The reaction SiH3Cl(g) → SiH3* + Cl* (dissociative adsorption) at two neighbouring top atoms (bare Si and bare Si) on H/Si(111) surface, H-covered everywhere but the reaction site (1.15 nm² cell) was studied in r2SCAN+rVV10, where its Si-Si distance at the transition state (a bond that the reaction forms) equals 3.17 Å, its Cl-Si distance at the transition state (a bond that the reaction forms) equals 2.35 Å, its Si-Cl distance at the transition state (a bond that the reaction breaks) equals 2.22 Å and its lower bound on the transition state's imaginary frequency equals 142 cm-1.